First-principles data

When arsenic at the nitrogen position complexed with manganese at the gallium position in alpha-GaN (charge -1, spin 5/2, about C3v symmetry, nucleus: Mn with 3 N at 2.05 Å and 1 As at 2.35 Å, part of the defect and with the most spin) is calculated with r2SCAN on HSE06 geometries (remark: not checked against measurements), the manganese-55 quadrupolar coupling constant is 37.9 MHz.